Calculated properties

formula  space group  system  method  remark  result  lab value
zinc blende AlN  -  (110) facet, 9.3 Å film  DFT-r2SCAN  -  mean nearest-neighbor separation 1.840 Å; extent of the slab's atomic coordinates along the surface normal 7.683 Å; smallest interatomic separation 1.779 Å  -
CuPt-ordered In0.5Ga0.5As  -  -  DFT-PBEsol  -  mean atomic volume 25.4 A^3/atom  -
ordered CdS0.6Se0.4  R3m, no. 160  (11-20) facet, 6.4 Å film  PET-OMAD-S (machine-learned potential)  -  specific surface energy 0.41 J m-2  -
In2AlAs3  Imm2  (010) surface, 6.3 Å film  WC  -  ionization potential 4.95 eV  -
rock salt TiN  Fm-3m, no. 225  point defect Nb_Ti, 1 in 16  PW91  doubtful: it includes the strain energy of another functional's geometry  substitutional energy 1.59 eV  -
ordered Ge1.5Si1.5N4  R3, no. 146  point defect O_N (next to 3 Ge), 1 in 16  DFT-PBEsol  -  unit-cell parameter a 9.435 Å; lattice constant c 5.766 Å; average of the 3 shortest interatomic distances from the doping site 1.885 Å; relative change in volume per atom 1.526 %  -
W2Mo2S7Se  Cm  Sb substituting for W (site 2 of 2), 1 in 4  vdW-DF-cx  doubtful  total magnetic moment per cell 0.000 μB; maximum local spin moment 0.000 μB  -
RbGeBrI2  Cm, no. 8  -  DFT (LDA)  -  mean atomic volume 35.8 A^3/atom  -
TaGaAs  C2  (001) surface, 11.3 Å film  MACE-MPA-0 (machine-learned potential)  -  specific surface energy 1.22 J m-2  -
β-Sn  I4_1/amd, no. 141  (001) facet, 8.7 Å film  LDA (VWN)  doubtful  D(E) averaged from about 0.2 eV below to about 0.2 eV above EF 0.495 states/eV per atom  -
MgCu2-type Pt2Sr  -  point defect Au_Pt, 1 in 16  DFT-PBE  -  unit-cell parameter a 7.902 Å; average of the 6 shortest interatomic distances from the doping site 2.824 Å; relative change in volume per atom 0.834 %  -
Zr2Fe  I4/mcm  neutral Fe interstitial, 24-atom cell  DFT-r2SCAN  -  displacement d_max of the most displaced host atom 0.264 Å  -
fluorite-type CoSi2  Fm-3m  (111) surface, 9.3 Å film  rVV10  -  electron work function 5.27 eV  CoSi2 (Fm-3m): work function 4.4 eV (approximate mid-value of reported values)
Ga2InSb3  Imm2, no. 44  (100) facet, 6.6 Å film  DFT-PBEsol  -  electron work function 4.60 eV  -
Ba2PbTiO6  P4mm  neutral Ti vacancy, 40-atom cell  DFT-r2SCAN  -  total magnetic moment per cell 4 μB; maximum local spin moment 0.940 μB  -
MnHgTe2  R3m  (11-20) surface, 4.5 Å film  DFT-PBEsol  not the ground state  electron affinity 4.36 eV  -